r²SCAN on HSE06 geometries gives the (F_O–H_i) defect complex in alpha-quartz GeO2 in P3121 (charge +1, spin 1/2, about C1 symmetry, nucleus: O with 2 Ge at 1.77 to 1.78 Å, 2.42 Å from the atom with the most spin) (remark: this charge is never the stable one; the sign means little, as η is near 1) a ¹⁷O nuclear quadrupole coupling e²Qq/h of 6.38 MHz.